DFT results

[HSE06] tetragonal SRO [I4/mcm], silicon-on-oxygen substitution (6-fold site), on 1 of 24 sublattice sites: substitutional energy = 5.49 eV
[r2SCAN] Mg₂ScTaO₆ [R3], zirconium-on-scandium substitution, on 1 of 4 sublattice sites (remark: doubtful): substitutional energy = 2.15 eV
[PBEsol] InGaAl3N5 [Cm], Si substituting for Al (site 2 of 3), 1 in 9: substitutional energy = 1.57 eV
[HSE06] MgNi4Zn [F-43m], Ag substituting for Zn, 1 in 4: substitutional energy = 0.49 eV
[PBEsol] Zr4WZn3 [P4/mmm], Al substituting for Zn (next to 1 W, 5 Zn and 8 Zr), 1 in 12: substitutional energy = -0.37 eV
[PET-OMat-S (machine-learned potential)] CaFePN [P4/nmm], sodium-on-calcium substitution, on 1 of 8 sublattice sites: substitutional energy = 2.20 eV
[vdW-DF2] beta-Li3TaO4 [C2/c], Re substituting for Ta, 1 in 4 (remark: doubtful: it includes the strain energy of another functional's geometry): substitutional energy = 5.98 eV
[WC] half-Heusler ZrPdGe [F-43m], hafnium-on-zirconium substitution, on 1 of 8 sublattice sites (remark: doubtful: it includes the strain energy of another functional's geometry): substitutional energy = 0.20 eV
[PBEsol] BaV₃O₈ [P2₁/m], ruthenium-on-vanadium substitution (site 2 of 3), on 1 of 12 sublattice sites: substitutional energy = 5.89 eV
[r2SCAN+rVV10] CuHg2GaTe4 [I-42m], Ni substituting for Cu, 1 in 4: substitutional energy = 0.49 eV
[PBEsol] MgZrPtAg [F-43m], titanium-on-zirconium substitution, on 1 of 8 sublattice sites: substitutional energy = 0.41 eV
[r2SCAN] SrIrCoSi2 [I-4m2], Rh substituting for Co, 1 in 5: substitutional energy = -1.31 eV
[r2SCAN] Ti₄AuZnC₂ [P-6m2], tin-on-zinc substitution, on 1 of 4 sublattice sites: substitutional energy = -1.30 eV
[HSE06] LiB6C [Amm2], Be substituting for Li, 1 in 8 (remark: doubtful: it includes the strain energy of another functional's geometry): substitutional energy = 2.66 eV
[LDA] Ga₆N₃P₂As [C222], sulfur-on-phosphorus substitution, on 1 of 4 sublattice sites (remark: doubtful: it includes the strain energy of another functional's geometry): substitutional energy = -0.06 eV
[BEEF-vdW] kotulskite (palladium monotelluride) [P6₃/mmc], selenium-on-tellurium substitution, on 1 of 16 sublattice sites: substitutional energy = 0.25 eV
[r2SCAN+D3(BJ)-ATM] Y₅ScN₆ [C2/m], phosphorus-on-nitrogen substitution (site 2 of 2), on 1 of 24 sublattice sites: substitutional energy = 2.37 eV
[r2SCAN] YbAl2 [Fd-3m], Si substituting for Al, 1 in 16: substitutional energy = -0.03 eV
[MACE-MPA-0 (machine-learned potential)] A15 Nb₃Si, manganese-on-niobium substitution, on 1 of 24 sublattice sites: substitutional energy = 0.27 eV
[WC] 2H-ScCuO₂ [P6₃/mmc], tantalum-on-scandium substitution, on 1 of 8 sublattice sites (remark: doubtful: it includes the strain energy of another functional's geometry): substitutional energy = 3.63 eV
[r2SCAN+rVV10] Sr₃NiIrO₆ [R-3c], indium-on-nickel substitution, on 1 of 4 sublattice sites: substitutional energy = -1.66 eV
[r2SCAN+rVV10] NaFeSO4F [P-1], N substituting for O (site 4 of 4), 1 in 16: substitutional energy = 3.08 eV
[LDA] Y₂Pd₄ZnSi₃ [P-4m2], gold-on-zinc substitution, on 1 of 4 sublattice sites (remark: doubtful: it includes the strain energy of another functional's geometry): substitutional energy = 0.77 eV
[r2SCAN] Zn₂TiO₄ (zinc orthotitanate) [P4₃22], sulfur-on-oxygen substitution (next to 1 Ti and 3 Zn), on 1 of 16 sublattice sites: substitutional energy = 2.92 eV